Calculated properties

gaseous allyl, name: allyl radical | B2GP-PLYP-D3(BJ)//ωB97X-D3(BJ) | adiabatic IE 7.97 eV | EA (adiabatic) 0.47 eV